## Th9In2As8 [R-3m], (10-119) surface
DFT (r2SCAN) results
remark: on (1 0 −1 19), next to Th
H₂ dissociation barrier starting from the gas-phase molecule at the r2SCAN level: 0.22 eV
DFT-r2SCAN reaction barrier for H₂ dissociation from the adsorbed molecular precursor: 0.43 eV
H₂ dissociation TS energy (r2SCAN): 0.22 eV

## CdBiSbO₆(0001) surface [No. 149]
DFT (r2SCAN) results
valence band maximum below the vacuum level: 7.63 eV

## Ni₄B₃(100) surface [No. 62], no spin
DFT-PBEsol results
surface energy per unit area: 2.69 J/m2

## InMgF₅(010) surface [No. 15]
DFT (r2SCAN) results
E_ads of CO (this calculation's functional): -0.35 eV

## Cd₂Pd₅Th [No. 139]
DFT (r2SCAN) results
K0: 135 GPa

## Pt₃Ti₂Sc₃ [No. 193]
DFT (r2SCAN) results
average volume per atom: 18.3 Å3/atom

## TaTlF₈ [No. 2]
r2SCAN+rVV10 results
modulus of elasticity in shear: 6 GPa
Young's modulus E: 17 GPa

## Sn₄HgCa₂₃O₃₂(110) surface [No. 65]
DFT (r2SCAN) results
surface energy per unit area: 0.77 J/m2

## LiBiO₄H₂ [No. 12], scheme: MBD-FI, parts: layers
HSE06+TS (on r2SCAN+D4's structures) results
remark: unreliable with an alkali metal
E_exf (HSE06+TS): 67.1 meV Å⁻²

## Sc₃GeS₂ [No. 71]
DFT (r2SCAN) results
modulus of elasticity in shear: 66 GPa
Young's modulus E: 160 GPa

## Zr5Cd4SnB8 [P3m1]
DFT (r2SCAN) results
magnetic moment: 0.00 Bohr magnetons per atom

## Zr₈Sc₇CuN₁₆ [No. 164]
DFT (r2SCAN) results
magnetic moment: 0.00 Bohr magnetons per atom